First-principles data

## Ge1 Y1 Zn1 in P63/mmc, no. 194
r²SCAN results
B_0: 88 GPa

## Mo2 Na1 O4 in P-1, no. 2
r²SCAN results
net magnetization: 0.00 Bohr magnetons per atom